When a silicon dopant on a hafnium site complexed with a magnesium dopant on a hafnium site in polar orthorhombic hafnium oxide (No. 29) (charge state -3, C1 symmetry) is calculated with RPBE at r2SCAN's lattice, the mean distance from Si to 3 O neighbours (for the defect's Si) is 1.703 Å.
When the recoil ejection of W from the surface of p(2×1)-O/W(110) with O at 0.5 ML in 3-fold hollow sites (kick along the outward normal to W, 10 W-W and 1 W-O bonds to the surface, 1.20 Å below the highest atom, 1.13 nm² cell at 0 K, one trajectory at 11.22 eV recoil) is calculated with r2SCAN molecular dynamics, the gain in potential energy (at 162.68 fs) is 9.27 eV, the gain in potential energy (at 210.68 fs) is 9.73 eV and the gain in potential energy (at 270.68 fs) is 9.62 eV.
We ran LAK on r2SCAN geometries on an O atom (bonded to 2 In and 2 Ga; 3.28 Å from the defect) at an O vacancy (charge 0; the missing O was bonded to 3 Ga; nearest metals Ga at 1.4 Å, Ga at 1.8 Å, Ga at 2.2 Å, Ga at 3.4 Å and Ga at 3.4 Å) in amorphous In-Ga mixed oxide with a molar In-to-Ga ratio of 1:5 (remark: such values missed their lab check; a learned potential made the glass) and found that its quadrupole coupling C_Q of ¹⁷O is -2.07 MHz.
We ran r2SCAN on HSE06 geometries on Al on Si's site next to Sn on Si's site in alpha-quartz SiO2 (P3221) (charge +1, spin 1, about C1 symmetry, nucleus: O with 1 Si at 1.61 Å and 1 Al at 1.67 Å, 2.83 Å from the atom with the most spin) (remark: HSE06, which gave the structure, may spread the hole too far; in a test radical the isotropic part was over 25% off the all-electron value) and found that its isotropic ¹⁷O hyperfine coupling a is -7.92 MHz and its axial ¹⁷O hyperfine coupling b (A∥ = a + 2b) is -8.46 MHz.
We ran r2SCAN+rVV10 on rev-vdW-DF2 geometries on an ordered monolayer of the alcohol C10H5F17O (R-OH → RO* + ½ H2, R = 1H,1H,2H,2H-perfluorodecyl) on adsorbate-free Ir(111) surface (Γ = 2.24 molecules nm⁻², 1/cell) (remark: this kind of calculation missed its lab check; such changes were mostly too negative) and found that its change in work function on coating is 0.14 eV.
When the reaction O-H* + O-Al(OH)2* → (O)2Al(OH)* + H2O (condensation; following O-H* + AlMe3 → O-AlMe2* + CH4 and then O-AlMe2* + H2O → O-AlMe(OH)* + CH4 and then O-AlMe(OH)* + H2O → O-Al(OH)2* + CH4; the grafted Al is bonded to one O and one OH of the surface) on hydroxylated α-Al$_{2}$O$_{3}$(0001) (15.3 bridging OH nm⁻²) (1.37 nm² surface cell) is calculated with r2SCAN+rVV10 (remark: not checked against measurements), the reaction energy (to the separated products) is 1.03 eV, the reaction energy (to the separated products, at the best site found) is 0.29 eV, the reaction energy (to the adsorbed products, before desorption) is 0.37 eV and the desorption energy of the gaseous product is 0.66 eV.
When Ni on Sn's site in rutile SnO2 (P42/mnm) (charge -1, spin 3/2, about D2h symmetry, nucleus: Sn with 6 O at 2.03 to 2.09 Å, 3.68 Å from the atom with the most spin, mean of 4 alike) is calculated with r2SCAN on HSE06 geometries (remark: the ground state is unsure; the isotropic part lacks core polarization), the isotropic ¹¹⁹Sn hyperfine coupling a is -7.79 MHz and the axial ¹¹⁹Sn hyperfine coupling b (A∥ = a + 2b) is -1.64 MHz.